At the HSE level, cubic NaPbIrH6 (F-43m) shows an atomic volume of 11 Å3/atom.
At the HSE level, a neutral vanadium monovacancy (v_V) (next to 4 Co and 4 V) in orthorhombic V5Co (Cmmm) (36-atom supercell, Co-rich conditions) (remark: doubtful: it includes the strain energy of another functional's geometry) shows an E_form of 2.9 eV.
At the MS0 level, Ti5MoCu2 (I4/mmm) shows a calculated Eg of 0.0 eV.
At the GGA-PBEsol level, the (010) face of monoclinic FePd2Ni6 (C2/m) (d_slab = 7.1 Å) shows a total magnetic moment per atom of 0.9 μB per atom.
According to HSE12s, the (010) face of monoclinic AgGa4Al3 (C2/m) (d_slab = 5.8 Å) (remark: doubtful: it includes the strain energy of another functional's geometry) has an E_surf of 0.6 J/m^2.
At the r2SCAN+rVV10 level, Zr substituting for Hf in Ba2HfSe4 (P21/m) (1 in 4) shows a substitution energy of 0.0 eV.
At the mBEEF level, the (11-20) surface of BaSrPd2P2 (P-3m1) (8.3 Å film) shows a calculated Eg of 0.0 eV.
At the r2SCAN+SOC level, the (11-20) surface of Ba6IrPt (R-3) (7.6 Å film) shows a work function Φ of 2.2 eV.
According to r²SCAN, La replacing Th (LaTh) in monoclinic Rb2CaThSe4 (P2/m) (1 out of 4) has a substitution energy of 1.4 eV.
According to r²SCAN, the (100) face of tetragonal MgAuZn2 (I4/mmm) (d_slab = 10.1 Å) has a work function Φ of 4.2 eV.
At the GGA-PBEsol level, a neutral Sr-on-Ba antisite (14-fold site) in Ba2Sr2Cu (P4/mmm) (30-atom cell, from the pure elements) shows an E_form of 0.0 eV.
At the DFT-LDA level, neutral interstitial In (In_i) in tetragonal In9Sn2Bi (P4/mmm) (24 atoms/cell) shows a density of states N(E) averaged over approximately EF ± 0.4 eV of 0.470 states/eV per atom.
At the GGA-PBEsol level, a neutral Mo monovacancy (VMo) (site 2 of 3) in monoclinic Mo5Ag (C2/m) (36-atom supercell, Ag-rich conditions) shows an E_form of 3.0 eV.
According to DFT-LDA, tetragonal Cs2Cd2Br5Cl (I4/mmm) (remark: doubtful: it includes the strain energy of another functional's geometry) has a CsCdCl3–CsCdBr3 mixing energy (Pm-3m endmembers as reference) of 3.159 meV per atom.
According to r²SCAN, orthorhombic HfZr3Rh4Cu4Zn4 (I222) has a density of states N(E) averaged over approximately EF ± 0.4 eV of 0.526 states/eV per atom and a HfRhCuZn–ZrRhCuZn mixing energy (I-4m2 endmembers as reference) of 0.120 meV per atom.
At the GGA-PBEsol level, neutral Pt on the Ni site (PtNi) (next to 4 Fe, 2 Ni, 2 Pd and 4 Pt) in monoclinic Fe3Pt4PdNi4 (Pm) (supercell size: 24 atoms, reference: pure elements) shows an E_form of 0.1 eV.
At the HISS level, the (110) face of tetragonal LaTa2Fe3 (P4/mmm) (d_slab = 4.3 Å) (remark: doubtful: it includes the strain energy of another functional's geometry) shows an E_surf of 0.7 J/m^2.
At the r²SCAN level, the (110) face of tetragonal CoPd4Al5 (P4/mmm) (d_slab = 6.3 Å) (remark: doubtful) shows a work function Φ of 4.8 eV.
At the GGA-PBEsol level, Cr substituting for Pd in PdTe2 (P-3m1) (1 in 9) shows a substitution energy of 0.9 eV.
At the PET-OMAD-S (machine-learned potential) level, Al6AsN5 (P31m) shows a formation enthalpy of -1.2 eV/atom.
According to r²SCAN, the (10-10) surface of UPdSn (P63/mmc) (8.5 Å film) has a work function Φ of 4.6 eV.
At the GGA-PBEsol level, tetragonal TiMo5N6 (I4/mmm) shows a formation enthalpy of -0.6 eV/atom.
According to r²SCAN, Mg replacing Au (MgAu) (next to 2 S) in triclinic BaAu2SiS3Se (P1) (25% Mg-doped) has a cell parameter a of 6.765 Å, a cell parameter along the b axis of 6.228 Å, a lattice constant c of 6.419 Å, an avg. dopant–NN distance (2 neighbors) of 2.582 Å and a ΔV/V (per-atom volumes) of -3.560 %.
At the r²SCAN level, the (001) face of tetragonal NdSF (P4/nmm) (d_slab = 13.6 Å) (remark: doubtful: the cell isn't fully relaxed) shows a calculated Eg of 1.2 eV. Measurements on bulk NdSF (tetragonal, PbFCl type, P4/nmm) find an optical gap of 2.6 eV (diffuse reflectance).